First-principles data

r2SCAN+rVV10 gives a B atom (bonded to 3 H, and to Si and 2 Ti of the surface) of intact adsorbed BH3 on clean C54 TiSi2(001) surface (coverage 0.64 × 10¹⁴ cm⁻²) (remark: the thin slab distorts; the surface is metastable, as it has a lower form; a bond of the surface opens) a shortest B–H bond of 1.21 Å, a longest B–H bond of 1.26 Å, a boron–silicon bond distance to the surface of 2.01 Å, a minimum B–Ti bond distance to the substrate of 2.75 Å, a longest adsorbate–surface B–Ti bond of 2.80 Å and a height above the topmost non-hydrogen atom of the adsorbate-free surface of 1.5 Å.